Formula; Symmetry; Method; Computed functional's gap in the half-Heusler form [eV]
NaPRa; Pnma; the relaxation of a second structure type (r2SCAN); 1.00